| Formula | Symmetry | System | Theory | Ionization energy [eV] |
|---|---|---|---|---|
| RbKMgSnS4 | #23 | (110) slab | r2SCAN | 3.98 |